Simulation summary

1. LaSnTe in I4/mmm, no. 139: DFT (PBE) density ρ 6.74 g/cm3, atomization energy per atom 4.36 eV per atom, N(EF) 0.78 per eV per atom